DFT results

Q: What does r2SCAN with the gap of HSE06, with independent particles give for TaNbVIr3Ge3 (Imm2)?
A: The film's extinction coefficient k at 365 nm is 2.44 and the film's refractive index n at 365 nm is 3.84.

Task: estimate the r2SCAN+U with the gap of HSE06, with independent particles result for Ni3O4 (Cmmm).
Answer: film's extinction coefficient k at 365 nm 0.91 and film's refractive index n at 365 nm 3.24

Task: estimate the r2SCAN with the gap of HSE06, with independent particles result for alpha-bismuth niobate.
Answer: film's extinction coefficient k at 365 nm 0.00 and film's refractive index n at 365 nm 2.49

Q: What does r2SCAN+rVV10 with the gap of HSE06, with independent particles give for Mo2NbAgTe6 (No. 193)?
A: The film's extinction coefficient k at 365 nm is 1.76 and the film's refractive index n at 365 nm is 3.61.

Task: estimate the r2SCAN, with independent particles result for Ga4As3N (P-43m).
Answer: film's extinction coefficient k at 365 nm 1.12 and film's refractive index n at 365 nm 3.92

Q: What does r2SCAN with the gap of HSE06, with independent particles give for GaNi2Hf2Sb (No. 122)?
A: The film's extinction coefficient k at 365 nm is 2.74 and the film's refractive index n at 365 nm is 4.07.

Task: estimate the r2SCAN, with independent particles result for Be4SiAs (No. 65).
Answer: film's extinction coefficient k at 365 nm 2.10 and film's refractive index n at 365 nm 4.64

Task: estimate the r2SCAN, with independent particles result for Re2WN (No. 156).
Answer: film's extinction coefficient k at 365 nm 2.79 and film's refractive index n at 365 nm 4.37

Q: What does r2SCAN, with independent particles give for Al3RhSrSi3 (No. 25)?
A: The film's extinction coefficient k at 365 nm is 2.93 and the film's refractive index n at 365 nm is 2.86.

Q: What does r2SCAN+rVV10, with independent particles give for CoTe3 (No. 58)?
A: The film's extinction coefficient k at 365 nm is 3.20 and the film's refractive index n at 365 nm is 2.74.

Q: What does r2SCAN with the gap of HSE06, with independent particles give for Ir5Rh3Sb8Se6S2 (No. 146)?
A: The film's extinction coefficient k at 365 nm is 2.48 and the film's refractive index n at 365 nm is 3.98.

Task: estimate the r2SCAN, with independent particles result for Be5CuRe8 (No. 123).
Answer: film's extinction coefficient k at 365 nm 3.06 and film's refractive index n at 365 nm 3.97

Task: estimate the r2SCAN with the gap of HSE06, with independent particles result for TcSrO3 (No. 74).
Answer: film's extinction coefficient k at 365 nm 1.50 and film's refractive index n at 365 nm 3.64

Q: What does r2SCAN+rVV10, with independent particles give for perovskite-type YRh3B (Pm-3m)?
A: The film's extinction coefficient k at 365 nm is 2.54 and the film's refractive index n at 365 nm is 2.15.

Task: estimate the r2SCAN with the gap of HSE06, with independent particles result for Ag3Sn2Ge3P6 (I-43m).
Answer: film's extinction coefficient k at 365 nm 2.67 and film's refractive index n at 365 nm 3.81

Q: What does r2SCAN with the gap of HSE06, with independent particles give for Ti2Sc2O7 (No. 227)?
A: The film's extinction coefficient k at 365 nm is 0.00 and the film's refractive index n at 365 nm is 2.52.

Task: estimate the r2SCAN with the gap of HSE06, with independent particles result for Co3Bi2O9 (No. 197).
Answer: film's extinction coefficient k at 365 nm 0.69 and film's refractive index n at 365 nm 2.69

Task: estimate the r2SCAN, with independent particles result for Hf2BTe (P63/mmc).
Answer: film's extinction coefficient k at 365 nm 1.56 and film's refractive index n at 365 nm 3.28

Q: What does r2SCAN+rVV10 with the gap of HSE06, with independent particles give for BiAsSe3 (No. 62)?
A: The film's extinction coefficient k at 365 nm is 3.26 and the film's refractive index n at 365 nm is 4.08.

Q: What does r2SCAN, with independent particles give for ScBaO3 (No. 221)?
A: The film's extinction coefficient k at 365 nm is 0.01 and the film's refractive index n at 365 nm is 1.71.

Task: estimate the r2SCAN+U with the gap of HSE06, with independent particles result for WRh2O6 (No. 149).
Answer: film's extinction coefficient k at 365 nm 1.30 and film's refractive index n at 365 nm 3.56

Q: What does r2SCAN with the gap of HSE06, with independent particles give for Ca3SiO (Pnma)?
A: The film's extinction coefficient k at 365 nm is 1.69 and the film's refractive index n at 365 nm is 3.15.

Q: What does r2SCAN, with independent particles give for ErScNb2Ru4 (P4/mmm)?
A: The film's extinction coefficient k at 365 nm is 3.39 and the film's refractive index n at 365 nm is 3.76.

Q: What does r2SCAN with the gap of HSE06, with independent particles give for PtPdOs2Zr2Hf2Sb4 (No. 160)?
A: The film's extinction coefficient k at 365 nm is 2.70 and the film's refractive index n at 365 nm is 4.04.

Q: What does r2SCAN, with independent particles give for ReW3C4 (No. 187)?
A: The film's extinction coefficient k at 365 nm is 2.23 and the film's refractive index n at 365 nm is 3.92.

Q: What does r2SCAN, with independent particles give for Ba3CaPd3Si20 (Pm-3n)?
A: The film's extinction coefficient k at 365 nm is 2.71 and the film's refractive index n at 365 nm is 3.35.

Task: estimate the r2SCAN with the gap of HSE06, with independent particles result for Ti4Li2O9 (No. 165).
Answer: film's extinction coefficient k at 365 nm 0.00 and film's refractive index n at 365 nm 2.43

Q: What does r2SCAN, with independent particles give for W2CuAl4Si (P-4m2)?
A: The film's extinction coefficient k at 365 nm is 2.58 and the film's refractive index n at 365 nm is 4.07.

Task: estimate the r2SCAN, with independent particles result for Sn18Al14La6Ge2Sb19 (No. 164).
Answer: film's extinction coefficient k at 365 nm 2.45 and film's refractive index n at 365 nm 3.88

Q: What does r2SCAN, with independent particles give for W4NiP5 (P63/mmc)?
A: The film's extinction coefficient k at 365 nm is 2.20 and the film's refractive index n at 365 nm is 3.20.

Task: estimate the r2SCAN, with independent particles result for Tc4V2Nb8O7 (No. 123).
Answer: film's extinction coefficient k at 365 nm 2.75 and film's refractive index n at 365 nm 3.00

Task: estimate the r2SCAN with the gap of HSE06, with independent particles result for In2Y2Te3Se (No. 160).
Answer: film's extinction coefficient k at 365 nm 1.90 and film's refractive index n at 365 nm 4.18